Crystal	Space group	Case	Functional	Remark	Average electron effective mass [mₑ]
KLaHf2O6	Fm-3m	-	PBE	-	4.01
ordered SrHf₀.₅Ti₀.₅O₃	I4/m	-	revPBE	doubtful	0.81
gallium vanadium oxide (GaVO₄)	Pmc2₁	-	PBE	doubtful	2.63
ordered WSe₀.₇₅Te₁.₂₅	P3m1	biaxial ε∥ = -0.8%, (0001) plane	rev-vdW-DF2	-	0.46
AsI3	R-3	-	r2SCAN+D3(BJ)	-	0.69
GaS	-	sheet	LDA	-	0.51
Al₃BP₄	R3m	constrained to the Al₃BAs₄ lattice	SCAN	-	0.19
GeZn₂O₃	P6₃mc	-	PBE	-	0.29
calcium bismuth niobium oxide (Ca₂BiNbO₆)	Pmm2	-	rVV10	-	2.06
GeHfO₃	Pm3̄m	at a pressure of 3 GPa	WC	-	0.27
ordered In₀.₈Al₀.₂P	R3m	-	r2SCAN	-	0.11
super-tetragonal BiFeO₃	-	(001) in-plane biaxial strain of +1.6%, no out-of-plane cell relaxation	LDA+U	-	0.32
InAl3N4	Cm	-	LDA	-	0.25
AlGa3B4N4P4	P-6m2	+1% biaxial strain in the (0001) plane	optB88-vdW	-	0.12
indium hafnium oxide (In₂Hf₂O₇)	Fd3̄m	at a pressure of 6 GPa	PBEsol	doubtful: the gap is so narrow that the bands may be inverted	0.18
NaZnHBr₂	Pmmm	at a pressure of 10 GPa	PBE	-	0.60
yttrium aluminum nitride (YAlN₂)	P3m1	-	PBEsol	-	0.31
ordered Y₃Sc₀.₅Ga₀.₅N₄	P2/m	biaxial ε∥ = +2.4%, (001) plane	r2SCAN	doubtful	0.26
lithium gallium oxide (LiGaO₂)	P4₁2₁2	constrained to the LiAlO₂ lattice	LDA	-	0.41
corundum-type Mg₄Ta₂O₉	-	biaxial ε∥ = +2.4%, (112̄0) plane	PBEsol	-	1.31
GaAl3N4	Pm	+1.2% shear strain between [100] and [010]	PBEsol	-	0.27
Hf2ZrS6	-	sheet, -2% biaxial strain in its plane	rev-vdW-DF2	doubtful	0.39
gallium aluminum nitride (Ga₅AlN₆)	Cm	-	PBEsol	-	0.20
lanthanum tantalum oxide (LaTaO₄)	P2/c	uniaxial [001] strain of +1%	r2SCAN+rVV10	-	1.62